At the r²SCAN level, a threefold-coordinated Si atom bonded to two O and one Si near the interface of SiO2 on Si0.75Ge0.25(110) strained to the in-plane lattice constant of Si (1.4 Å into the amorphous SiO2 from interface 1, total charge 0, reaction: Si-H + H′2 → Si-H′ + HH′) (remark: one path at one site in one model; only H's modes are counted; the same calculation in HSE06 missed its lab check) shows a zero-point energy of the transition state minus that of the reactant state, with hydrogen of -0.048 eV, a ZPE correction to the forward barrier (D) of -0.034 eV, a ZPE correction to the reverse activation energy (H) of 0.011 eV, a zero-point correction to the reverse barrier with deuterium of 0.008 eV, a change in reaction energy due to zero-point energy, for hydrogen of -0.060 eV and a reaction ZPE change, products minus reactants, with D of -0.042 eV.
According to DD-r²SCAN, P on Ga's site in zinc-blende GaAs (F-43m) (in its lowest form at each charge) (remark: the same atoms are lower as another defect) has a defect relaxation volume for q = 0 of 0.0 Å^3, a biaxial strain coefficient of the formation energy, (001) plane, tensile strain positive, charge state q = 0 of 0 meV/%, a rate of change of the formation energy with uniaxial-stress tensile strain along [110], q = 0, lowest value over orientations of -28 meV/% and a strain derivative of the defect formation energy for uniaxial stress along [110] (tensile strain positive), charge state 0, maximum over defect orientations of 28 meV/%.
According to ωB97X-D3(BJ), gaseous InBr3(C2H4)⁻ (doublet, anion of: tribromo(ethylene)indium) has a zero-point vibrational energy (ZPVE) of 1.439 eV.
At the PBE0-D3(BJ)/SMD//B3LYP-D4 level, the aqueous reaction of the OH⁻ anion with Zn(OH)(H2O)2-OZn(OH)(H2O)2 (a model cluster for oxides of In, Ga, Zn or Sn, including IGZO and ITO) that breaks the Zn-O bond (extra explicit H2O: 3, etchant: 1 mol/L, reaction type: hydrolysis) (remark: this method missed its lab check; includes the metal's uptake of water; the metal may hold too few waters; forms with a further bridge, which can be much lower, were left out) shows a G(reactant complex) − G(separated reactants) at 25 °C of -38.5 kJ/mol, a Gibbs energy of the transition state relative to the separated reactants (Zn-O forms and Zn-O breaks, 25 °C) of 7.7 kJ/mol and a G_rel of the product complex (25 °C, reference: infinitely separated reactants) of -27.3 kJ/mol.
At the r²SCAN level, C on Si's site next to interstitial H in β-Si3N4 (P63/m) (net spin 1 μB at charge -2 and 0 μB at charge -3, in a metastable form at charge -2) (remark: one charge is never the lowest (negative U); such values missed their lab check) shows a Franck–Condon relaxation energy in charge state -2 after a vertical transition from charge state -3 of 1.81 eV, a Huang–Rhys S of the final charge state -2 after a vertical transition at the geometry of charge state -3 of 46, an energy of the effective phonon mode at charge -2, 1D configuration coordinate for the -2/-3 transition of 36 meV, a Franck–Condon relaxation energy in charge state -3 after a vertical transition from charge state -2 of 2.45 eV, a Huang–Rhys S of the final charge state -3 after a vertical transition at the geometry of charge state -2 of 38 and an energy of the effective phonon mode at charge -3, 1D configuration coordinate for the -2/-3 transition of 61 meV.
According to HSE, Na migration by the interstitial mechanism in diamond-cubic Ge (Fd-3m) (path: the lowest for long-range travel, charge +1) has a migration energy barrier of 0.96 eV.
According to ωB97M-V//ωB97X-D3(BJ), the gas-phase dissociative electron attachment e⁻ + Hthd → (CH3)3CCCHC(O)C(CH3)3 + OH⁻ (parent molecule: 2,2,6,6-tetramethyl-3,5-heptanedione (enol)) (remark: not checked against measurements) has a 0 K thermochemical limit for the reaction of 3.48 eV.
According to PBEsol ΔSCF on r²SCAN+rVV10 geometries, a C atom (in C2H3O2; bonded to 2 O and C) of reacted acetic acid (split into C2H3O2 (on Al) and H (on O)) on clean α-Al2O3(0001) surface (0.73 nm⁻² coverage) (remark: not checked against measurements; other products may be lower; less sure, as electrons probably drifted into a level that the hole pulls down) has a C 1s binding energy shift relative to C bonded to 2 O and C in gas-phase AcOH of -1.31 eV.
At the transition-state theory on ωB97M-V//r²SCAN+rVV10 level, the reaction O-H* + Hf(OtBu)4 → O-Hf(OtBu)3* + tBuOH (Hf(OtBu)4 = tetrakis(tert-butoxo)hafnium) on OH-terminated a-WO3 (4.1 OH/nm²) as a model for tungsten native oxide (in-plane cell area 1.46 nm², pressure of the gas 10 Pa) (remark: r2SCAN+rVV10 missed its lab check on sticking probabilities; an upper limit; no saddle was found; one patch of a glass that a learned potential made) shows a decadic logarithm of the reaction probability per incident molecule at 250 °C of 0.0.
According to r²SCAN, an O atom (bonded to 3 In and 1 Ga; 2.42 Å from the defect) at interstitial H (charge -1; as H on metal; nearest metals Ga at 1.6 Å, In at 1.9 Å, Ga at 2.7 Å, Zn at 3.1 Å and Ga at 3.2 Å) in amorphous oxide with a metal composition of In:Ga:Zn = 2:2:1 (remark: not checked against measurements; a learned potential made the glass; usually not the lowest form at this charge; without the cell's charged background, about 0.2 eV higher per unit of positive charge; with the core hole its sign may differ) has an O 1s BE shift (initial state only) vs. mean O BE of the defect-free film of -0.23 eV and an initial-state contribution to the O 1s binding energy shift, referenced to the same atom with no defect present of -0.17 eV.
According to ωB97M-V//ωB97X-D3(BJ), gaseous SiBr(OMe) (name: bromo(methoxo)silicon) has a lowest-energy spin multiplicity of 1.
At the r²SCAN level, a Zn atom (bonded to 4 O at 1.91 to 2.09 Å) in amorphous Ga-Zn-O with Ga:Zn = 2:1 (quenched sample no. 1, free of defects) (remark: such values missed their lab check; a learned potential made the glass) shows a C_Q(⁶⁷Zn) of 27.2 MHz and a quadrupolar asymmetry of 0.34.
According to scalar-relativistic r²SCAN, an isolated pair of neutral Zn and La atoms (lowest electronic state found) has a highest occupied molecular orbital energy at a separation of 0.7 Å of -3.40 eV, a highest occupied molecular orbital energy at a separation of 0.8 Å of -3.37 eV, a highest occupied molecular orbital energy at a separation of 0.9 Å of -2.87 eV, a highest occupied molecular orbital energy at a separation of 1 Å of -3.01 eV, a highest occupied molecular orbital energy at a separation of 1.1 Å of -3.13 eV and a highest occupied molecular orbital energy at a separation of 1.2 Å of -3.20 eV.
According to r²SCAN+rVV10//rev-vdW-DF2, CoF3 (R-3c) (remark: not checked against measurements; open d shells are described poorly without a U) has a formation energy of -2.19 eV per atom. In the lab, CoF3 (hexagonal, R-3c) shows a formation enthalpy of -789.9 kJ/mol (298 K).
According to r²SCAN with HSE06 band edges, B on the Hf site in ordered Hf0.5Zr0.5O2 (P21) (ordered phase of the alloy) (remark: a further charge may be stable; this method missed its lab check) has a lowest charge state that is stable of -1 e.
According to r²SCAN ΔSCF on HSE06 geometries, a Si atom (bonded to 4 O at 1.62 to 1.65 Å; 3.9 Å from the defect's centre; 2.3 Å into the amorphous SiO2 from the interface) at interstitial H (charge +1; 5.4 Å into the amorphous SiO2 from the interface) in a stack of Si(001)–SiO2 interface model 2 (remark: atoms' shifts narrowly missed their lab check; one small model of the interface; the frozen core made Si's shifts 12% too large in test molecules; includes this model's interface dipole) has a ΔBE(Si 2p) vs. the interior mean of defect-free Si of 5.12 eV.
At the r²SCAN level, tantalum mononitride (P-6m2) (WC-type, (0001)[1-100] shear under constant 2 GPa hydrostatic tension, other stress components relaxed, stress and strain relative to the hydrostatic state) shows a true shear stress τ at γ = 15.8% of 28.2 GPa, a true shear stress τ at γ = 17.5% of 27.7 GPa and a true shear stress τ at γ = 21% of 25.2 GPa.
At the HSE06 on r²SCAN+rVV10 geometries level, antipolar Pbca HfO2 co-doped with 3.12% Gd on the cation sublattice and 1.56% F on the anion sublattice (zero pressure, one Hf31GdO63F SQS) (remark: not checked against measurements) shows a relative energy (polar Pca2_1 phase = 0) of -11.7 meV per formula unit.
At the HSE06 ΔSCF on r²SCAN geometries level, a C interstitial defect in monoclinic hafnia (P21/c) (charge +2, atom: C with 2 O at 1.32 to 1.34 Å and 2 Hf at 2.35 to 2.62 Å, part of the defect) (remark: such values missed their lab check) shows a ΔE_B(C 1s) relative to C_i (q = +4) of -3.15 eV.
According to optB88-vdW//r²SCAN+rVV10, the reaction O-H* + MoCl5 → O-MoCl4* + HCl at a full inhibitor layer of acetic acid (bound by AcOH + OH* → C2H3O2* + H2O; 4.1 per nm²), less one molecule per cell, on amorphous TiO2 with 4.1 OH per nm² (1.46 nm² cell) (remark: not checked against measurements; from a constrained structure, not a true saddle; one patch of a glass that a learned potential made) has an apparent barrier (transition state vs. separated reactants) of -1.12 eV, a transition-state energy relative to the adsorbed state of 0.13 eV and a shift of the transition-state energy by the inhibitor, inhibited less uninhibited surface, each at its best site of -0.22 eV.
At the LAK on r²SCAN geometries level, a Zn atom (neighbours O at 1.93, 2.01 and 2.02 Å; H at 1.65 Å; nearest metal Zn at 2.98 Å; 1.65 Å from the defect) at an O vacancy holding one H (charge +1; as H on metal; the missing O was bonded to 1 In and 2 Zn; nearest metals Zn at 1.8 Å, In at 2.2 Å, Zn at 2.3 Å, In at 2.8 Å and Ga at 3.1 Å) in amorphous InGaZnO4 (cooled at 270 K/ps) (remark: such values missed their lab check; a learned potential made the glass; includes a lasting rearrangement of the glass) shows a C_Q(⁶⁷Zn) of -13.7 MHz and a quadrupolar asymmetry of 0.69.
At the r²SCAN level, Cd at the Σ5 (210)[001] symmetric tilt grain boundary in fcc Al (substituting for Al 2.9 Å from the boundary plane, one solute atom per 0.89 nm²) (remark: this method missed its lab check) shows an E_seg relative to a substitutional site in bulk Al (negative if bound) of -0.05 eV.
At the transition-state theory on r²SCAN+rVV10 level, the reaction Si-Si + HF → Si-F + H-Si of one molecule with one Si-Si bond in non-crystalline SiOₓ of composition x = 1.75 (Si40O70 cell) (for cleavage of one 2.37 Å bond chosen for its low TS energy, with attack on Si bound to 3 O and 1 Si, the leaving-group Si joined to 3 O and 1 Si at 107°, 110° and 112° to the cleaved bond) (remark: not checked against measurements; the glass is a bond-switching model; other bonds change too; the highest of 2 saddles; a higher saddle may lie on the way; no tunnelling or back reaction) shows a log10 of the pre-exponential factor in s⁻¹ at 25 °C, including the zero-point contribution of 14.0, a base-10 logarithm of the unimolecular rate constant in s⁻¹ for reaction of the pre-reactive complex at 400 °C of 1.8, a log10 of the rate in s⁻¹, normalized per bond, at the equilibrium gas loading for 1 bar and 400 °C of -1.4, a log10 of the pre-exponential factor in s⁻¹ at 400 °C, including the zero-point contribution of 13.1, a base-10 logarithm of the unimolecular rate constant in s⁻¹ for reaction of the pre-reactive complex at 900 °C of 6.4 and a log10 of the rate in s⁻¹, normalized per bond, at the equilibrium gas loading for 1 bar and 900 °C of 1.7.
At the optB88-vdW//rev-vdW-DF2 level, the W(110) surface reaction step WO2Cl2(s) + BH2(s) → WO2Cl(s) + BH2Cl(s), with (s) denoting an adsorbed surface species (remark: this method puts whole depositions too far uphill; a pose with a barely broken bond is lower) shows an energy change of the surface reaction, each species adsorbed on its own of 0.18 eV.